Computed values

1. tetragonal CdZnO2 (P4/mmm): r²SCAN+rVV10 density of states within about 0.2 eV of the Fermi level 0.069 states/eV per atom
2. FeB-type lanthanum monosilicide: r²SCAN density of states within about 0.2 eV of the Fermi level 0.829 states/eV per atom
3. tetragonal BaCaRu2O6 (I-42m): r²SCAN density of states within about 0.2 eV of the Fermi level 0.279 states/eV per atom, spin polarisation near the Fermi level -92.01 %, largest spin moment on one atom 1.406 μB
4. 1T-niobium ditelluride (P-3m1), +1.5% (0001) biaxial strain: LDA density of states within about 0.2 eV of the Fermi level 0.665 states/eV per atom, mean Fermi velocity 4.405 10⁵ m/s
5. rhombohedral Sc4RuZnGa2 (R-3m), -2.25% strain applied along the [0001] axis: GGA-PBEsol density of states within about 0.2 eV of the Fermi level 0.479 states/eV per atom, energy relative to the unstrained cell 5.992 meV/atom, uniaxial stress, positive in tension -4.887 GPa
6. trigonal Ga3PAsSb (P3m1): GGA-PBEsol (remark: doubtful) density of states within about 0.2 eV of the Fermi level 0.031 states/eV per atom
7. monoclinic ZnNSe3 (C2/m), under an applied pressure of 4.5 GPa: PBE+D3(BJ) density of states within about 0.2 eV of the Fermi level 0.246 states/eV per atom
8. AgBiBr4 (R-3m): LDA (remark: doubtful) density of states within about 0.2 eV of the Fermi level 0.460 states/eV per atom
9. HfSnSeSTe2, 2D sheet: GGA-PBEsol density of states within about 0.2 eV of the Fermi level 0.180 states/eV per atom
10. tetragonal Sr2HfNbO6 (P4/mmm): LDA density of states within about 0.2 eV of the Fermi level 0.211 states/eV per atom
11. A15 V3Si (Pm-3n), -2% biaxial strain in the (001) plane: r²SCAN density of states within about 0.2 eV of the Fermi level 1.187 states/eV per atom
12. rhombohedral InBP2 (R3m), -3.6% biaxial (0001) strain at constant perpendicular cell length: LDA density of states within about 0.2 eV of the Fermi level 0.223 states/eV per atom, mean Fermi velocity 5.032 10⁵ m/s, energy relative to the unstrained cell 26.17 meV/atom, mean in-plane stress, positive in tension -6.496 GPa
13. tetragonal CdPbBi2 (P-4m2), under an applied pressure of 2 GPa: GGA-PBEsol density of states within about 0.2 eV of the Fermi level 0.281 states/eV per atom, mean Fermi velocity 5.078 10⁵ m/s
14. hexagonal TaReS2Te2 (P-6m2): GGA-PBE density of states within about 0.2 eV of the Fermi level 0.580 states/eV per atom
15. trigonal CoCuIn3 (P3m1), +1% (11-20) biaxial strain: revPBE density of states within about 0.2 eV of the Fermi level 0.414 states/eV per atom
16. cubic Ni2CuSn (F-43m), under an applied pressure of 6 GPa: GGA-PBEsol density of states within about 0.2 eV of the Fermi level 0.539 states/eV per atom, mean Fermi velocity 6.270 10⁵ m/s
17. Ti3TlC (Pm-3m): RPBE density of states within about 0.2 eV of the Fermi level 0.794 states/eV per atom
18. rhombohedral CoZnSi2As2 (R3m): GGA-PBEsol density of states within about 0.2 eV of the Fermi level 0.465 states/eV per atom
19. InBi (C2/m), on the lattice of InSb: GGA-PBEsol density of states within about 0.2 eV of the Fermi level 0.494 states/eV per atom, mean Fermi velocity 11.93 10⁵ m/s
20. hexagonal NbWS4 (P-6m2): optB86b-vdW density of states within about 0.2 eV of the Fermi level 0.425 states/eV per atom
21. cubic Mn3RhN (Pm-3m), under an applied pressure of 3 GPa: PBE+rVV10L density of states within about 0.2 eV of the Fermi level 1.347 states/eV per atom
22. tetragonal TiAgGe (I4/mmm): GGA-PBEsol density of states within about 0.2 eV of the Fermi level 0.391 states/eV per atom
23. trigonal Ti2S3Se (P3m1), -0.75% (0001) biaxial strain: rev-vdW-DF2 density of states within about 0.2 eV of the Fermi level 0.218 states/eV per atom, energy relative to the unstrained cell 1.170 meV/atom, mean in-plane stress, positive in tension -1.132 GPa
24. face-centered cubic silver, under an applied pressure of 7.5 GPa: revPBE density of states within about 0.2 eV of the Fermi level 0.265 states/eV per atom, mean Fermi velocity 14.14 10⁵ m/s, Drude plasma energy (mean over directions) 9.154 eV, resistivity times mean free path, ρλ (mean over directions) 8.442 10⁻¹⁶ Ω m²; vs lab value: Ag (Fm-3m) at ambient pressure: plasma energy = 9.2 eV (Drude plasma energy)
25. NiCu9 (P-6m2), -2% uniaxial strain along [11-20]: GGA-PBEsol density of states within about 0.2 eV of the Fermi level 0.399 states/eV per atom, largest spin moment on one atom 0.032 μB, uniaxial stress, positive in tension -4.925 GPa
26. hexagonal RhCo (P-6m2): r²SCAN density of states within about 0.2 eV of the Fermi level 0.817 states/eV per atom, mean Fermi velocity 4.473 10⁵ m/s, spin polarisation near the Fermi level -50.02 %, largest spin moment on one atom 2.127 μB
27. Pt3Zn (Pm-3m), on the lattice of Pt3Sn: LDA density of states within about 0.2 eV of the Fermi level 0.970 states/eV per atom, mean Fermi velocity 4.049 10⁵ m/s
28. cubic tetranickel nitride: r²SCAN density of states within about 0.2 eV of the Fermi level 1.284 states/eV per atom, spin polarisation near the Fermi level -66.54 %, largest spin moment on one atom 0.763 μB
29. B2 YZn: GGA-PBE density of states within about 0.2 eV of the Fermi level 1.124 states/eV per atom, mean Fermi velocity 3.084 10⁵ m/s
30. hexagonal MnVN2Br2 (P-6m2), +1.5% biaxial (0001) strain at constant perpendicular cell length: rev-vdW-DF2 density of states within about 0.2 eV of the Fermi level 0.486 states/eV per atom, spin polarisation near the Fermi level 33.51 %, largest spin moment on one atom 4.228 μB, energy relative to the unstrained cell 4.756 meV/atom, mean in-plane stress, positive in tension 2.873 GPa
31. MnP-type platinum silicide, -4.5% (001) biaxial strain: MS2 density of states within about 0.2 eV of the Fermi level 0.270 states/eV per atom
32. monoclinic Ta2W3N5 (Cm), +3% biaxial (010) strain at constant perpendicular cell length: revTPSS density of states within about 0.2 eV of the Fermi level 0.461 states/eV per atom